Calculated properties

Calculations on the (100) surface plane of orthorhombic GaIn$_2$NAs$_2$ (No. 44) (5.9 Å film) with DFT (r2SCAN) yield an electron affinity of 4.2 eV. With PET-MAD-S 1.6 (machine-learned potential), we obtain for Hf on the Nb site (Hf$_{Nb}$) in cubic NiNbSi (No. 216) (1 in 8) an energy of substitution of -1.4 eV. With PW91, we obtain for the (11-20) surface plane of WC-type tantalum(III) nitride (7.3 Å film) (remark: doubtful: it includes the strain energy of another functional's geometry) a surface energy of 3.3 J/m^2. With DFT (LDA), we obtain for the (010) surface plane of orthorhombic MoWNb (No. 42) (4.5 Å film) a mean nearest-neighbour (NN) spacing of 2.581 angstrom, a slab thickness d between the centres of the outermost atoms of 2.320 angstrom and a smallest interatomic separation of 2.517 angstrom.